DFT results

gaseous Pd(allyl)(OH), name: (allyl)(hydroxo)palladium
functional: binary-encounter-Bethe (BEB) theory on Hartree-Fock orbitals with an ωB97M-V threshold
remark: not checked against measurements; Hartree-Fock's electronic state may differ from DFT's
electron-impact total ionization cross section (TICS) at 10 eV: 0.212 Å²
electron-impact total ionization cross section (TICS) at 12 eV: 0.662 Å²
electron-impact total ionization cross section (TICS) at 15 eV: 1.95 Å²
electron-impact total ionization cross section (TICS) at 20 eV: 4.67 Å²
electron-impact total ionization cross section (TICS) at 30 eV: 8.92 Å²
electron-impact total ionization cross section (TICS) at 50 eV: 12.8 Å²

gaseous MoCl2(OH), name: dichloro(hydroxo)molybdenum
functional: binary-encounter-Bethe (BEB) theory on Hartree-Fock orbitals with an ωB97M-V threshold
remark: not checked against measurements; Hartree-Fock's electronic state may differ from DFT's
electron-impact total ionization cross section (TICS) at 10 eV: 0.0628 Å²
electron-impact total ionization cross section (TICS) at 12 eV: 0.241 Å²
electron-impact total ionization cross section (TICS) at 15 eV: 1.37 Å²
electron-impact total ionization cross section (TICS) at 20 eV: 4.21 Å²
electron-impact total ionization cross section (TICS) at 30 eV: 8.03 Å²
electron-impact total ionization cross section (TICS) at 50 eV: 11.2 Å²

gaseous IrCl(PF3), name: chloro(trifluorophosphine)iridium
functional: binary-encounter-Bethe (BEB) theory on Hartree-Fock orbitals with an ωB97M-V threshold
remark: not checked against measurements; its ionization threshold is unsure; Hartree-Fock's electronic state may differ from DFT's
electron-impact total ionization cross section (TICS) at 10 eV: 0.0281 Å²
electron-impact total ionization cross section (TICS) at 12 eV: 0.439 Å²
electron-impact total ionization cross section (TICS) at 15 eV: 1.77 Å²
electron-impact total ionization cross section (TICS) at 20 eV: 4.17 Å²
electron-impact total ionization cross section (TICS) at 30 eV: 8.15 Å²
electron-impact total ionization cross section (TICS) at 50 eV: 11.9 Å²

gaseous Rh(hfac), name: (hexafluoroacetylacetonato)rhodium
functional: binary-encounter-Bethe (BEB) theory on Hartree-Fock orbitals with an ωB97M-V threshold
remark: not checked against measurements; Hartree-Fock's electronic state may differ from DFT's; a ground state's spin is unsure
electron-impact total ionization cross section (TICS) at 10 eV: 0.0956 Å²
electron-impact total ionization cross section (TICS) at 12 eV: 0.484 Å²
electron-impact total ionization cross section (TICS) at 15 eV: 1.56 Å²
electron-impact total ionization cross section (TICS) at 20 eV: 4.07 Å²
electron-impact total ionization cross section (TICS) at 30 eV: 9.98 Å²
electron-impact total ionization cross section (TICS) at 50 eV: 16.6 Å²

gaseous PdO, name: palladium monoxide
functional: binary-encounter-Bethe (BEB) theory on Hartree-Fock orbitals with an ωB97M-V threshold
remark: not checked against measurements; Hartree-Fock's electronic state may differ from DFT's
electron-impact total ionization cross section (TICS) at 10 eV: 0.0527 Å²
electron-impact total ionization cross section (TICS) at 12 eV: 0.265 Å²
electron-impact total ionization cross section (TICS) at 15 eV: 1.09 Å²
electron-impact total ionization cross section (TICS) at 20 eV: 2.57 Å²
electron-impact total ionization cross section (TICS) at 30 eV: 4.57 Å²
electron-impact total ionization cross section (TICS) at 50 eV: 6.33 Å²

gaseous Zn(CF3), name: (trifluoromethyl)zinc
functional: binary-encounter-Bethe (BEB) theory on Hartree-Fock orbitals with an ωB97M-V threshold
remark: not checked against measurements
electron-impact total ionization cross section (TICS) at 10 eV: 0.181 Å²
electron-impact total ionization cross section (TICS) at 12 eV: 0.427 Å²
electron-impact total ionization cross section (TICS) at 15 eV: 0.859 Å²
electron-impact total ionization cross section (TICS) at 20 eV: 1.64 Å²
electron-impact total ionization cross section (TICS) at 30 eV: 3.58 Å²
electron-impact total ionization cross section (TICS) at 50 eV: 5.79 Å²

gaseous SiPhF3, name: trifluoro(phenyl)silane
functional: binary-encounter-Bethe (BEB) theory on Hartree-Fock orbitals with an ωB97M-V threshold
remark: not checked against measurements
electron-impact total ionization cross section (TICS) at 10 eV: 0.0492 Å²
electron-impact total ionization cross section (TICS) at 12 eV: 0.657 Å²
electron-impact total ionization cross section (TICS) at 15 eV: 1.69 Å²
electron-impact total ionization cross section (TICS) at 20 eV: 4.16 Å²
electron-impact total ionization cross section (TICS) at 30 eV: 9.26 Å²
electron-impact total ionization cross section (TICS) at 50 eV: 14.3 Å²

gaseous Sb(NH2)3, name: triamidoantimony
functional: binary-encounter-Bethe (BEB) theory on Hartree-Fock orbitals with an ωB97M-V threshold
remark: not checked against measurements
electron-impact total ionization cross section (TICS) at 10 eV: 0.256 Å²
electron-impact total ionization cross section (TICS) at 12 eV: 0.874 Å²
electron-impact total ionization cross section (TICS) at 15 eV: 2.28 Å²
electron-impact total ionization cross section (TICS) at 20 eV: 4.77 Å²
electron-impact total ionization cross section (TICS) at 30 eV: 8.39 Å²
electron-impact total ionization cross section (TICS) at 50 eV: 11.3 Å²

gaseous SbH2(OMe), name: dihydrido(methoxo)antimony
functional: binary-encounter-Bethe (BEB) theory on Hartree-Fock orbitals with an ωB97M-V threshold
remark: not checked against measurements
electron-impact total ionization cross section (TICS) at 10 eV: 0.0261 Å²
electron-impact total ionization cross section (TICS) at 12 eV: 0.470 Å²
electron-impact total ionization cross section (TICS) at 15 eV: 1.60 Å²
electron-impact total ionization cross section (TICS) at 20 eV: 3.64 Å²
electron-impact total ionization cross section (TICS) at 30 eV: 6.62 Å²
electron-impact total ionization cross section (TICS) at 50 eV: 8.86 Å²

gaseous ReI2, name: rhenium diiodide
functional: binary-encounter-Bethe (BEB) theory on Hartree-Fock orbitals with an ωB97M-V threshold
remark: not checked against measurements; Hartree-Fock's electronic state may differ from DFT's
electron-impact total ionization cross section (TICS) at 10 eV: 0.317 Å²
electron-impact total ionization cross section (TICS) at 12 eV: 1.81 Å²
electron-impact total ionization cross section (TICS) at 15 eV: 4.73 Å²
electron-impact total ionization cross section (TICS) at 20 eV: 8.73 Å²
electron-impact total ionization cross section (TICS) at 30 eV: 13.0 Å²
electron-impact total ionization cross section (TICS) at 50 eV: 15.4 Å²

gaseous MoH2Cl3, name: trichlorodihydridomolybdenum
functional: binary-encounter-Bethe (BEB) theory on Hartree-Fock orbitals with an ωB97M-V threshold
remark: not checked against measurements; Hartree-Fock's electronic state may differ from DFT's
electron-impact total ionization cross section (TICS) at 10 eV: 0.0681 Å²
electron-impact total ionization cross section (TICS) at 12 eV: 0.285 Å²
electron-impact total ionization cross section (TICS) at 15 eV: 1.40 Å²
electron-impact total ionization cross section (TICS) at 20 eV: 4.92 Å²
electron-impact total ionization cross section (TICS) at 30 eV: 9.55 Å²
electron-impact total ionization cross section (TICS) at 50 eV: 13.2 Å²

gaseous GeBr2I, name: dibromoiodogermyl radical
functional: binary-encounter-Bethe (BEB) theory on Hartree-Fock orbitals with an ωB97M-V threshold
remark: not checked against measurements
electron-impact total ionization cross section (TICS) at 10 eV: 0.154 Å²
electron-impact total ionization cross section (TICS) at 12 eV: 0.932 Å²
electron-impact total ionization cross section (TICS) at 15 eV: 3.75 Å²
electron-impact total ionization cross section (TICS) at 20 eV: 7.99 Å²
electron-impact total ionization cross section (TICS) at 30 eV: 12.8 Å²
electron-impact total ionization cross section (TICS) at 50 eV: 15.8 Å²